We ran linear response in LDA on ordered Ba0.5Sr0.5Ga (Amm2) and found that its largest Stoner factor is 0.73.